| formula | system | functional | remark | decadic logarithm of the prefactor k0 (in s⁻¹) for the forward step at 250 °C | log10 of the forward reaction rate constant in s⁻¹, T = 250 °C |
|---|---|---|---|---|---|
| amorphous SiO2 with 4.1 OH per nm² | reaction C8H11O3Si* + H* → C8H12O3Si at a full inhibitor layer of trimethoxy(phenyl)silane (bound by SiPh(OMe)3 + H* → SiC8H11O2* + CH4O; 2.1 per nm²), 1.45 nm² cell | transition-state theory on r2SCAN+rVV10 | this method missed its lab check on layers' densities and losses; one patch of a glass that a learned potential made; the reference surface relaxed to a lower form; the slab has a lower form; with estimated vibrations | 12.5 | -4.3 |
| clean Ru(0001) surface | reaction C5H9O2* → C5H9O* + O* at a full inhibitor layer of pivalic acid (bound by tBuCOOH → C5H9O2* + ½ H2; 3.8 per nm²), 1.57 nm² supercell | transition-state theory on r2SCAN+rVV10 | this method missed its lab check on layers' densities and losses | 13.2 | 4.8 |
| clean W(110) surface | reaction C2H5O* → C2H4O + H* at a full inhibitor layer of ethanol (bound by EtOH → C2H5O* + ½ H2; 6.7 per nm²), 1.48 nm² supercell | transition-state theory on r2SCAN+rVV10 | this method missed its lab check on layers' densities and losses; with estimated vibrations | 12.9 | 7.2 |